First-principles data

Formula & Symmetry & Theory & no(589 nm) & Refractive index at 589 nm for light polarized along c \\
\hline
CsGeVCl6 & P312 & r²SCAN+U+rVV10 shifted to the HSE06 gap & 1.76 & 1.81 \\